Relaxed structures from a DFT study of O on Se's site beside O on Se's site in the same plane in free-standing monolayer 2H-WSe2

They can include metastable forms and reference structures, such as a clean host or a free molecule. Learned potentials proposed many of the starting structures, and made any amorphous part.

A slab (O2Se70W36, charge -1, net moment 1 μB), relaxed in HSE06:
108
Lattice="19.7233 0 0 -9.8616 17.0809 0 0 0 19" pbc="T T F"
Se -0.011 1.888 7.664
Se -1.654 4.737 7.664
Se 3.295 1.909 7.907
Se 16.453 1.906 7.864
Se 1.653 4.749 7.875
Se 14.79 4.762 7.927
Se -3.299 7.576 7.93
Se 0.014 7.587 7.906
Se -8.236 16.129 7.928
Se 8.233 16.119 7.925
Se 6.577 1.906 7.984
Se 9.866 1.904 8.002
Se 13.155 1.903 7.964
Se 4.932 4.756 7.979
Se 8.22 4.75 8.016
Se 11.507 4.751 7.998
Se 3.298 7.584 7.982
Se 6.578 7.593 8.02
Se 9.858 7.592 8.022
Se 13.138 7.595 7.987
Se -4.935 10.434 7.986
Se -1.641 10.442 7.962
Se 1.653 10.434 7.986
Se 4.937 10.434 8.016
Se 8.218 10.434 8.022
Se 11.503 10.436 8.012
Se -6.579 13.283 7.988
Se -3.285 13.285 7.987
Se 0.007 13.286 7.992
Se 3.296 13.283 8.001
Se 6.581 13.282 7.999
Se 9.86 13.273 7.989
Se -4.924 16.129 7.961
Se -1.637 16.135 7.991
Se 1.651 16.135 7.994
Se 4.939 16.133 7.964
W -1.55 2.9 9.391
W -0.013 0.142 9.5
W 1.52 2.798 9.463
W -3.167 5.606 9.501
W -0.102 5.607 9.464
W 3.261 0.019 9.578
W 6.564 0.004 9.637
W 13.176 0.016 9.631
W 16.478 0.045 9.573
W 4.9 2.854 9.617
W 11.53 2.851 9.648
W 14.855 2.858 9.573
W 3.245 5.665 9.613
W 13.178 5.695 9.633
W -1.637 8.505 9.579
W 1.631 8.507 9.618
W 14.803 8.518 9.628
W -3.284 11.375 9.636
W 0 11.373 9.637
W -4.937 14.243 9.636
W -1.642 14.234 9.647
W -8.232 14.259 9.628
W 4.947 14.251 9.648
W 8.234 14.26 9.633
W 9.867 0.003 9.653
W 8.213 2.844 9.66
W 6.557 5.688 9.667
W 9.873 5.691 9.674
W 4.919 8.527 9.668
W 8.218 8.54 9.684
W 11.514 8.537 9.67
W -6.568 11.388 9.656
W 3.284 11.382 9.661
W 6.579 11.396 9.674
W 9.863 11.394 9.67
W 1.651 14.235 9.653
O -0.046 1.968 10.475
O -1.602 4.668 10.477
Se 3.155 1.927 11.207
Se 16.621 2.004 11.18
Se 1.479 4.647 11.179
Se 14.919 4.74 11.227
Se -3.232 7.479 11.222
Se -0.041 7.457 11.21
Se -8.286 16.237 11.224
Se 8.279 16.243 11.228
Se 6.534 1.901 11.295
Se 9.877 1.901 11.31
Se 13.227 1.923 11.272
Se 4.872 4.727 11.294
Se 8.212 4.737 11.324
Se 11.55 4.741 11.311
Se 3.244 7.545 11.292
Se 6.559 7.582 11.333
Se 9.872 7.587 11.336
Se 13.183 7.575 11.306
Se -4.912 10.413 11.298
Se -1.641 10.384 11.273
Se 1.627 10.399 11.296
Se 4.922 10.434 11.324
Se 8.221 10.448 11.336
Se 11.518 10.445 11.324
Se -6.586 13.312 11.296
Se -3.293 13.281 11.295
Se 0 13.273 11.302
Se 3.3 13.295 11.31
Se 6.595 13.324 11.311
Se 9.865 13.322 11.305
Se -1.652 16.136 11.302
Se 1.67 16.146 11.301
Se -4.975 16.159 11.273
Se 4.991 16.185 11.272
